Simulation summary

compound, space group, system, functional, remark, result
silicon, -, "Crᵢ–Al_Si center, μ_tot(q = +1) = 4 μB, μ_tot(q = 0) = 5 μB", r2SCAN, "from an extrapolated curve; such barriers missed their lab check, and real ones can be far lower", classical capture barrier from the configuration-coordinate curves (electron capture at charge +1) 1.85 eV; classical capture barrier from the configuration-coordinate curves (hole capture at charge 0) 0.06 eV
m-hafnia, -, "V_O–W_Hf center, O site surrounded by 4 Hf atoms averaging 2.20 Å away, m_tot(q = +2) = 2 μB, m_tot(q = +1) = 1 μB, q = +2 not in its ground-state configuration", r2SCAN, "the host also self-traps holes; such barriers missed their lab check, and real ones can be far lower", classical capture barrier from the configuration-coordinate curves (hole capture at charge +1) 0.50 eV; Marcus capture barrier (hole capture at charge +1) 0.41 eV
IGZO, P2/m, "V_Ga–Si_Ga center, cation-ordered structure, total magnetic moment 1 μB for q = +1 and 0 μB for q = 0", r2SCAN, "one charge is never the lowest (negative U); the spin is unsure; such barriers missed their lab check, and real ones can be far lower", classical capture barrier from the configuration-coordinate curves (electron capture at charge +1) 0.00 eV; Marcus capture barrier (electron capture at charge +1) 0.01 eV; classical capture barrier from the configuration-coordinate curves (hole capture at charge 0) 0.02 eV; Marcus capture barrier (hole capture at charge 0) 0.05 eV
low quartz (silica), -, "Fᵢ–Hf_Si center, total spin moment of 1 μB in the 0 charge state and 0 μB in the -1 charge state, with a metastable structure in the -1 charge state", r2SCAN, "such barriers missed their lab check, and real ones can be far lower", classical capture barrier from the configuration-coordinate curves (electron capture at charge 0) 1.38 eV